Formula & Space group & Case & Functional & Remark & Nearest-neighbour Zn–As distance, charge state +2 [Å] & Nearest-neighbour Zn–As distance, charge state +1 [Å] & Nearest-neighbour Zn–Al distance, charge state 0 [Å] \\
\hline
cubic ordered AlSb$_{0.125}$As$_{0.875}$ & F-43m, no. 216 & Zn interstitial defect, an ordered alloy & DFT (r2SCAN) & this charge state isn't settled & 2.50 & 2.54 & 2.56 \\